With DFT-r2SCAN, we obtain for N5 Zr8 [Pm] a density of 6.86 g/cm³, an energy above competing phases of 29 meV/atom, a cohesive energy of 6.87 eV/atom and a states at Fermi level of 0.30 per eV per atom. Calculations on CuGaSi2P4 [I-42m] with r²SCAN+rVV10 yield a computed band gap of 0.65 eV. With DFT-r2SCAN, we obtain for Cl1 F4 Rb1 Ru1 [Ima2] a volume of 19.5 Å³/atom. With DFT-r2SCAN, we obtain for CsGaO2 [C2/c] an energy of formation of -1.91 eV/atom.